| formula | space group | functional | result |
|---|---|---|---|
| monoclinic PaLiNa2Se4 | No. 10 | r2SCAN+rVV10 | electron mass parallel to the b-axis 4.4 mₑ; conduction-band effective mass along the [101] axis 12 mₑ |
| triclinic C18H15N3O4 | No. 2 | r2SCAN+rVV10 | electron effective mass along an axis tilted 7 degrees from [10−1] 5.1 mₑ; electron effective mass along an axis tilted 15 degrees from [111] 11 mₑ; effective electron mass at 24° to the b* axis 37 mₑ |
| monoclinic CsGaSe2O8 | No. 12 | DFT-r2SCAN | electron mass parallel to the b-axis 0.41 mₑ; electron m* at 10° relative to the a axis 0.64 mₑ; electron effective mass in a direction tilted 10 degrees from the perpendicular to the ab plane 0.92 mₑ |
| monoclinic ULi3Te4 | No. 13 | r2SCAN+rVV10 | effective electron mass at 3° to the c direction 3.6 mₑ; electron mass parallel to the b-axis 17 mₑ; electron mass in a direction 3° away from the perpendicular to the b–c plane 18 mₑ |
| monoclinic PtLiCl4 | No. 15 | r2SCAN+rVV10 | electron mass parallel to the b-axis 9.7 mₑ; effective electron mass at 18° to the c direction 20 mₑ; electron mass in a direction 18° away from the perpendicular to the b–c plane 40 mₑ |
| orthorhombic ordered BaSe0.75S0.25 | No. 47 | r2SCAN+rVV10 | electron mass parallel to the b-axis 0.42 mₑ; m_e* along a 0.43 mₑ; m_e*[001] 0.44 mₑ |
| triclinic AlCdCl4 | No. 2 | r2SCAN+rVV10 | electron effective mass along an axis tilted 8 degrees from [01−1] 0.62 mₑ; electron mass in a direction 8° away from the perpendicular to the b–c plane 1.0 mₑ; electron effective mass along an axis tilted 22 degrees from [011] 1.1 mₑ |
| orthorhombic cesium alanate | - | DFT-r2SCAN | electron mass parallel to the b-axis 1.0 mₑ; m_e* along a 1.2 mₑ; m_e*[001] 1.2 mₑ |
| triclinic C10H13NO4 | No. 2 | r2SCAN+rVV10 | electron mass in a direction 16° away from the perpendicular to the b–c plane 2.3 mₑ; effective mass of electrons at an angle of 16° to the crystallographic b axis 9.3 mₑ; effective mass of electrons along the ab-plane normal 47 mₑ |
| trigonal GaBaIO6 | No. 149 | DFT-r2SCAN | in-plane (ab) electron effective mass 0.58 mₑ; m_e*[001] 0.72 mₑ |
| trigonal Cr2TlK3O8 | No. 164 | DFT-r2SCAN | in-plane (ab) electron effective mass 3.2 mₑ; m_e*[001] 3.4 mₑ |
| tetragonal MoLi2SiN4 | No. 82 | DFT-r2SCAN | in-plane (ab) electron effective mass 1.1 mₑ; m_e*[001] 0.80 mₑ |
| monoclinic C5H12N2O | No. 15 | r2SCAN+rVV10 | electron effective mass along an axis tilted 14 degrees from [101] 0.67 mₑ; electron mass parallel to the b-axis 1.1 mₑ; electron effective mass along an axis tilted 17 degrees from [10−1] 2.1 mₑ |
| monoclinic Sc5RbTe8 | No. 12 | r2SCAN+rVV10 | electron mass parallel to the b-axis 0.50 mₑ; electron m* at 6° relative to the a axis 0.79 mₑ; electron effective mass in a direction tilted 6 degrees from the perpendicular to the ab plane 1.7 mₑ |
| hexagonal SnCuY3S7 | No. 173 | DFT-r2SCAN | in-plane (ab) electron effective mass 1.6 mₑ; m_e*[001] 0.39 mₑ |
| orthorhombic BiBa2RbO5 | No. 71 | DFT-r2SCAN | m_e* along a 0.61 mₑ; m_e*[001] 0.71 mₑ; electron mass parallel to the b-axis 2.3 mₑ |